First-principles data

* Cs2AgInCl6 double perovskite, (210) surface plane: DFT (r2SCAN) (remark: perhaps lowered by a distortion) surface energy σ 0.27 J/m²
* Fe3Al in Fm-3m: DFT (r2SCAN) maximum on-site magnetic moment 2.64 μB, spontaneous magnetization 1.79 T, absolute DOS spin polarization at EF 71 %, magnetic energy difference ΔE = E_other − EFM (lowest-energy other order) 121 meV per magnetic atom [measured: ordered moment = 2.14 μB (for Fe, Fe I site), saturation magnetisation = 1.1 T (293 K)]
* N1 Ni2 in P4/mmm: DFT (r2SCAN) magnetic moment per atom 0.00 μ_B/atom
* Sn1 Sr2 in Pnma: AMSET without the carriers' screening of phonons (r²SCAN's bands fitted to HSE06's, with spin-orbit coupling) AMSET electron drift mobility at T = 900 K 29 cm2/V·s, maximum n-type power factor at 900 K (AMSET) 15.0 μW/(cm K²), Seebeck coefficient calculated with AMSET at 900 K and an electron concentration of 10¹⁹ cm⁻³ -356 uV/K, peak n-type ZT at 900 K with an assumed lattice thermal conductivity 0.79, second-best-axis μn at 900 K computed with AMSET 18 cm2/V·s, 1/τ_POP (electrons, pure crystal, 900 K) 150.9 per ps
* Rb2Sb4S7 in P21/c: r²SCAN+rVV10 wavenumber of the lowest optical phonon at the Γ point -25 cm-1, highest optical phonon frequency for q → 0 including the nonanalytic term 350 cm-1
* CuIn3Sb2Te2 in P-4m2: hybrid DFT (HSE06) calculated minimum direct energy gap 0.56 eV, calculated band gap with SOC 0.31 eV
* Cu3 Se3 Y1 in R-3: hybrid DFT (HSE06) calculated minimum direct energy gap 2.06 eV, calculated band gap with SOC 1.86 eV [measured: Cu3 Se3 Y1 (trigonal, P-3): band gap = 0.88 eV (thermal gap from conductivity)]
* Bi3 Ga1 Se6 in R3m: hybrid DFT (HSE06) calculated minimum direct energy gap 0.83 eV
* PdIn3Sn4 in I4/mmm: r²SCAN+rVV10, with independent particles film extinction coefficient at 365 nm 4.05, n (film, λ = 365 nm) 0.95
* In2 Li2 Sn1 in P-3m1: r²SCAN+rVV10 magnetic moment per atom 0.00 μ_B/atom
* Po1 Se1 Y1 in Cmcm: r²SCAN+rVV10 cell volume per atom 32.2 Å^3/atom
* thiogallate-type CdAl2Se4, (102) surface plane: r²SCAN+rVV10 surface energy σ 0.71 J/m²